According to r2SCAN meta-GGA, a Zn_Al center in α-Al₂O₃ (space group R3̄c) (overall spin moment 1 μB when the defect charge is 0, 0 μB when it is -1) (remark: such values missed their lab check) has an effective vibrational energy ħΩ of the charge 0 state along the 0/-1 configuration coordinate of 45 meV, a relaxation energy in charge state -1, from the equilibrium geometry of charge state 0 of 0.79 eV, a S (q = -1, from the q = 0 geometry) of 11, an effective vibrational energy ħΩ of the charge -1 state along the 0/-1 configuration coordinate of 51 meV and a spectral width of the emission at T = 0 K (e⁻ capture, initial q = 0) of 0.60 eV. According to harmonic transition-state theory on RPBE//rev-vdW-DF2, scission of surface-bound Rh(CH₂CHCH₂)₃ into surface-bound Rh(CH₂CHCH₂)₂ and CH₂CHCH₂ on Rh(111) predosed with I to 3.8 atoms/nm² (supercell area of 1.57 nm²) (remark: any barrier to entering the layer is left out; only an estimate, as no saddle converged) has a log10 of the reactive sticking probability at 300 °C, assuming no blocking by the layer of -14.0. At the r2SCAN meta-GGA level, an O atom (bonded to 1 Ga and 2 Zn; 3.80 Å from the defect) at interstitial H (charge -1; as a hydroxyl; nearest metals Zn at 2.5 Å, Zn at 2.6 Å, In at 2.7 Å, In at 2.8 Å and In at 3.1 Å) in amorphous In-Ga-Zn oxide (In:Ga:Zn = 1:3:6) (remark: such values missed their lab check; a learned potential made the glass; metals trap two of the electrons, and in HSE06 such forms are almost never as stable as charge +1) shows a nuclear quadrupole coupling constant C_Q of ¹⁷O of 4.73 MHz and a η_Q of 0.82. According to rev-vdW-DF2 on r2SCAN+rVV10 geometries, a single H₂ molecule on suspended graphene with one H-terminated nanopore (ten atoms of two adjacent rings missing, one H on each of 8 rim atoms) (remark: r2SCAN+rVV10 missed its lab check on the few such cases measured) has an E_ad at the equilibrium physisorption distance (negative means bound) of -0.061 eV. According to HSE06 hybrid DFT, a Pdᵢ center in CuAu-type In₀.₅Ga₀.₅As (ordered alloy, lowest-energy configuration along the migration path) (remark: a rival form or path lies close; not checked against measurements) has a P_min (q = 0), lowest principal value of the elastic dipole tensor P_ij (P > 0 for expansion) of 1.9 eV, a middle principal value of the elastic dipole tensor P_ij at q = 0 (positive = expands the crystal) of 2.4 eV and a maximum eigenvalue of the elastic dipole tensor P_ij for q = 0 (positive = expansive) of 4.2 eV. According to PBEsol (partly with r2SCAN force constants) + T-matrix and Boltzmann transport, a B_O center in wurtzite BeO (space group P6₃mc) (charge state -3, free-carrier scattering neglected, defect concentration 1 × 10²⁰ cm⁻³, directionally averaged) (remark: the same calculation in r2SCAN missed its lab check on dopants that give free carriers; the defect's scattering is probably a little low) has a κ_L at 200 K of 226 W/(m K), a κ_L at 400 K of 114 W/(m K) and a κ_L at 600 K of 83.9 W/(m K). According to rev-vdW-DF2, the band of the O-H stretch of weakly hydrogen-bonded OH bonded to Si (mixed with the O-H stretch of OH bonded to Si; one mode per cell) at the reacting site after the step B-O-H* + HfCl4 → B-O-HfCl3* + HCl (earlier: BCl3 binds at O-H and loses Cl as HCl, then H2O replaces the grafted group's Cl with OH, releasing HCl (twice)) on hydroxylated α-cristobalite SiO₂(101) (single silanols, 4.9 OH/nm²) (1.6 nm² surface cell) (remark: the product may have lower forms) has a ⟨d⟩ of the stretching bonds of 0.976 Å. According to r2SCAN meta-GGA, an O atom (bonded to 3 In; 2.72 Å from the defect) at an O vacancy holding one H (charge -1; as H on metal; the missing O was bonded to 3 Ga; nearest metals Ga at 1.7 Å, Ga at 1.7 Å, Ga at 1.7 Å, Ga at 3.5 Å and Ga at 3.7 Å) in a-In–Ga–Zn–O with cation ratio In:Ga:Zn = 1:4:1 (remark: such values missed their lab check; a learned potential made the glass; metals trap two of the electrons, and in HSE06 such forms are almost never as stable as charge +1) has a nuclear quadrupole coupling constant C_Q of ¹⁷O of 5.84 MHz and a η_Q of 0.28.